{"formula": "amorphous SiO2 with 4.1 OH/nm²", "case": "tricarbonyl(2,3-dimethylbutadiene)ruthenium adsorbed on a full inhibitor layer of (dimethylamino)trimethylsilane (bound by SiMe3(NMe2) + H* → SiC3H9* + C2H7N; 2.8 per nm²), less one molecule per cell,, in-plane cell area 1.45 nm²", "xc": "r2SCAN+rVV10", "remark": "one patch of a glass that a learned potential made; the slab has a lower form", "nearest-neighbor distance from the molecule's H to surface Si [angstrom]": 2.96, "precursor Ru height relative to the top of the undisturbed layer (highest heavy atom) [angstrom]": 1.8, "net Bader charge of the adsorbed molecule [e]": -0.01}